DFT results

Q: What does revPBE+D3 give for monoclinic potassium lutetium double tungstate (remark: the highest of several in any direction)?
A: The LO phonon at Γ is 916 cm⁻¹.

Task: estimate the HSE06 result for beta-dipotassium chromate (remark: the highest of several in any direction).
Answer: LO phonon at Γ 1020 cm⁻¹

When AgF (Fm-3m) is measured, the zone-centre LO phonon is 9.6 THz (NaCl structure).
Q: What does r2SCAN-L give for rock-salt argentous fluoride (space group Fm-3m) (remark: the same as its TO mode, since it is a metal in this method)?
A: The LO phonon at Γ is 184 cm⁻¹.

Task: estimate the r2SCAN+rVV10 result for Sc₃CrO₆ (space group R-3) (remark: the highest of several in any direction; with HSE06's ε∞).
Answer: LO phonon at Γ 763 cm⁻¹

Task: estimate the r2SCAN+D3 result for zirconium trisulphide (ZrS₃) (space group P2₁/m) (remark: the highest of several in any direction).
Answer: LO phonon at Γ 541 cm⁻¹

Task: estimate the revPBE result for geikielite (magnesium titanium trioxide) (space group R-3) (remark: the highest of several in any direction).
Answer: LO phonon at Γ 768 cm⁻¹

Task: estimate the r2SCAN0 result for Ruddlesden-Popper distrontium titanate (remark: the highest of several in any direction).
Answer: LO phonon at Γ 751 cm⁻¹

Q: What does r2SCAN+D3 give for BaMnO3 (space group P63mc) (remark: the highest of several in any direction; with HSE06's ε∞)?
A: The LO phonon at Γ is 699 cm⁻¹.